MACE-MPA-0 (machine-learned potential) gives FeCo3Ni [P2_1/m] a G_VRH of 83.76 GPa, a Young's modulus (Voigt–Reuss–Hill average) of 216.5 GPa, an isotropic Poisson ratio (VRH) of 0.293, a longitudinal acoustic velocity (polycrystalline average) of 5.742 km/s, a vt (polycrystal) of 3.109 km/s and a θD^el of 462.1 K.
B3LYP predicts that C17H15NO4 [P1] (+2% biaxial strain in the (001) plane, other dimensions held) has a calculated electronic band gap of 3.8 eV.